Calculated properties

Q: What does r2SCAN+rVV10 give for hexagonal AlN (layered, basal planes fixed flat) with site occupancies of 2.08% Ca (cation) and 2.08% O (anion) (cell and ions relaxed to zero stress, single Al47CaN47O SQS cell)?
A: The average effective coordination number of Al is 4.6, the average bond distance of Al to its bonded neighbors is 1.945 angstrom, the average effective coordination number of Ca is 5.0, the average bond distance of Ca to its bonded neighbors is 2.187 angstrom, the average effective coordination number of N is 4.6 and the average bond distance of N to its bonded neighbors is 1.947 angstrom.

Q: What does r2SCAN+rVV10 give for zinc blende Al0.75Sc0.25N co-doped with 4.17% Zn and 4.17% Si on the cation sites (cell and ions relaxed to zero stress, single Al32Sc12Si2Zn2N48 SQS cell)?
A: The average effective coordination number of Al is 4.0, the average bond distance of Al to its bonded neighbors is 1.905 angstrom, the average effective coordination number of Sc is 4.0, the average bond distance of Sc to its bonded neighbors is 2.060 angstrom, the average effective coordination number of Zn is 4.0 and the average bond distance of Zn to its bonded neighbors is 2.020 angstrom.

Task: estimate the r2SCAN+rVV10 result for AlN:Be,Hf (12.5 and 12.5 cat%, respectively), layered hexagonal structure with the layers fixed flat (cell and ions relaxed to zero stress, single Al36Be6Hf6N48 SQS cell).
Answer: average effective coordination number of Al 4.4, average bond distance of Al to its bonded neighbors 1.937 angstrom, average effective coordination number of Hf 4.7, average bond distance of Hf to its bonded neighbors 2.062 angstrom, average effective coordination number of Be 3.5 and average bond distance of Be to its bonded neighbors 1.849 angstrom

Q: What does r2SCAN+rVV10 give for AlN:B,Lu (4.17 and 4.17 cat%, respectively), layered hexagonal structure with the layers fixed flat (cell and ions relaxed to zero stress, single Al44B2Lu2N48 SQS cell)?
A: The average effective coordination number of Al is 4.5, the average bond distance of Al to its bonded neighbors is 1.939 angstrom, the average effective coordination number of B is 3.0, the average bond distance of B to its bonded neighbors is 1.594 angstrom, the average effective coordination number of Lu is 4.8 and the average bond distance of Lu to its bonded neighbors is 2.132 angstrom.